DFT results

rhombohedral MnCo3Si4 [R3] | r2SCAN meta-GGA | minimum swap energy ΔE_swap over pairs of unlike atoms: 0.09 eV